Calculated properties

compound	symmetry	case	method	remark	result
Al5As3P2	I-4m2, No. 119	under an applied pressure of 3 GPa	PBEsol	without LO-TO splitting	highest Γ-point phonon frequency 456 cm-1
InGa3Al4Sb8	R3m	-	r2SCAN	-	electron effective mass 0.06 m_0
Cd2Hg2MgS6Zn	Cm, No. 8	(001) in-plane biaxial strain of -1%	r2SCAN	without LO-TO splitting	highest Γ-point phonon frequency 362 cm-1
VGeBi	I4mm	-	N12	-	Debye temperature from elastic constants 281.2 K